DFT results

| formula | space group | method | net magnetic moment [μB/atom] |
|---|---|---|---|
| CeThIr$_2$P$_2$ | P$\bar{3}$m1 | r2SCAN | 0.00 |
| La$_2$PuO$_6$ | Immm | r2SCAN+U | 0.22 |